{"compound": "Zr2Cd", "space_group": "I4/mmm", "method": "r2SCAN", "G [GPa]": 33, "Young's modulus (Y) [GPa]": 88}
{"compound": "stannite Cu2CdGeTe4", "method": "r2SCAN+rVV10 with the gap of HSE06, with independent particles", "Im(ñ) of the film at 365 nm": 1.39, "Re(ñ) of the film at 365 nm": 3.28}
{"compound": "ZnSnSb2", "space_group": "I-42d", "system": "(001) surface", "method": "r2SCAN", "surface energy [J m-2]": 0.61}
{"compound": "KScO2", "space_group": "R-3m", "method": "an optimally tuned hybrid (PBE-based)", "min. direct gap minus Eg (optimally tuned hybrid DFT) [eV]": 0.55, "optimally tuned αSR [%]": 26.6, "quadratic spread of the Wannier function used to tune the functional [Å²]": 1.16}